First-principles data

crystal & system & theory & remark & intrinsic-atomic-orbital (IAO) charge of O (ground state) [e] \\
\hline
SiO₂ on InGaZnO₄ (both amorphous) & O atom (bonded to 1 Si at 1.65 Å and 2 In at 2.15 to 2.18 Å; 3.9 Å from the defect's centre; 1.5 Å into the amorphous SiO2 from the interface) at an O vacancy with added H (charge +3; 1.8 Å into the amorphous InGaZnO4 from the interface) in a stack & DFT-HSE06 & one small model of the interface; includes a wider rearrangement of the stack; atoms move off their sites; the passivant doesn't stay bonded at the defect; a lower structure may be missing & -0.88 \\
Al₂O₃ on InGaZn₄O₇ (both amorphous) & O atom (bonded to 1 C at 1.24 Å and 1 In at 2.28 Å with an angle of 128°; bonded to the added C; 1.5 Å into the amorphous InGaZn4O7 from the interface) at C on O's site with added H (charge +7; 2.8 Å into the amorphous InGaZn4O7 from the interface) in a stack & DFT-HSE06 & one small model of the interface; includes a wider rearrangement of the stack; an unsure alignment; atoms move off their sites & -0.52 \\